Formula & Space group & System & Functional & Remark & Result & experimental value \\
\hline
orthorhombic iron disilicide & - & - & G0W0 with the Wannier-Mott model (from r2SCAN) & with the binding by the Wannier-Mott model & computed optical gap by G0W0 and the Bethe-Salpeter equation 1.17 eV; energy of the lowest direct exciton by G0W0 and the Bethe-Salpeter equation 1.19 eV & band gap = 0.87 eV (β, pseudo-direct, approximate) \\
ZnGa3ON3 & P1 & - & hybrid DFT (HSE06) & - & magnetic moment 0.00 μB/atom & - \\
(1 9 1)-oriented Cu$_5$Si$_2$ surface & Cmcm & - & DFT (r2SCAN) & - & adsorption energy of H by r2SCAN -0.36 eV & - \\
Rb3NbTe2Se2 & Fmm2 & (331) surface & r2SCAN+rVV10 & - & surface energy 0.28 J/m2 & - \\